| compound | space group | system | theory | ionization potential [eV] |
|---|---|---|---|---|
| TlIn3Se4 | I422 | (110) slab | r²SCAN+rVV10 | 4.51 |
| antiperovskite Ca3PbO | Pm-3m | (110) surface | r²SCAN | 1.90 |
| In2SbAs | P41212 | (100) slab | r²SCAN+rVV10 | 5.05 |
| In2SbP | I-42d | (110) slab | r²SCAN+rVV10 | 5.08 |
| MgScInS4 | P2/c | (001) slab | r²SCAN+rVV10 | 6.08 |
| InNbO3 | R3m | (11-20) slab | r²SCAN | 4.30 |
| Ba2PdH4 | I4/mmm | (103) slab | r²SCAN+rVV10 | 3.94 |
| K3ScF6 | Ia-3 | (111) slab | r²SCAN | 6.84 |
| Sr3BSbN2 | P212121 | (100) slab | r²SCAN+rVV10 | 3.15 |
| Cs2BaSiO4 | C2/m | (11-1) surface | r²SCAN | 3.28 |
| zinc-blende BeS | F-43m | (110) surface | r²SCAN | 6.74 |
| Al2SiSe | Pna21 | (110) surface | r²SCAN | 4.73 |
| chalcopyrite InGaSb2 | - | (110) slab | r²SCAN+rVV10 | 4.73 |
| Y2PtTe2 | P-3m1 | (0001) slab | r²SCAN+rVV10 | 5.82 |
| V5S8 | C2/m | (11-1) surface | r²SCAN | 5.52 |
| MnGe2O6 | Pbcn | (310) slab | r²SCAN | 7.68 |
| NiHfO3 | R-3 | (0001) slab | r²SCAN+U | 5.88 |
| Na3SeF | P4/mbm | (110) slab | r²SCAN | 3.20 |
| Cd4TeS3 | R3m | (11-20) slab | r²SCAN+rVV10 | 5.69 |
| spinel MgIn2O4 | - | (100) slab | r²SCAN | 5.89 |
| Li3Ga5N6 | Cm | (010) slab | r²SCAN | 4.45 |
| LaScO3 | P63/mmc | (10-10) slab | r²SCAN | 5.43 |
| Cr2(TeO3)3 | P-3c1 | (0001) surface | r²SCAN | 4.25 |
| AsP | Pnma | (001) slab | r²SCAN+rVV10 | 5.11 |